Simulation summary

At the r2SCAN level, Hf replacing In near the interface of an amorphous HfO2 layer on amorphous In2O3 (3.0 Å into the amorphous In2O3 from interface 1, at a site bonded to 6 O) (remark: one site in one model; shallow levels aren't counted; includes a wider rearrangement of the stack) shows a stable charge with the Fermi level at the VBM of amorphous In2O3 of 3 e and a stable charge with the Fermi level at the CBM of amorphous In2O3 of 1 e.
According to rev-vdW-DF2, an ordered monolayer of the phosphonic acid C10H6F17O3P (R-PO(OH)2 → RPO3H* + ½ H2, R = 1H,1H,2H,2H-perfluorodecyl) on bare (110)-oriented NiAl surface (remark: not checked against measurements; a small difference, which magnifies errors) has a reaction energy per added molecule (on going from 2.47 to 2.89 per nm², negative if favourable) of -3.1 eV and a reaction energy per added molecule (on going from 2.89 to 3.46 per nm², negative if favourable) of -2.7 eV.